Simulation summary

compound	case	method	remark	F binding energy for a Fermi level at the top of the Si valence band, measured from interstitial F lying 6.5 Å into the Si (positive means bound) [eV]	energy gained on trapping F from an interstitial site 6.5 Å deep in the Si with EF at Si midgap [eV]	binding energy relative to interstitial F at a depth of 6.5 Å in the Si (positive if bound) with the Fermi level at the Si conduction band minimum [eV]
Si dangling bond (backed by two Si and one O) with added F near the interface of HfO2/nitrided SiO2 on Si(001)	0.4 Å above the lower Si(001)/SiO₂ interface, in the Si, interface 4	hybrid DFT (HSE06)	one site in one model; the site was built around H, so may be tight; a lower structure may be missing; not checked against measurements	2.66	3.47	3.47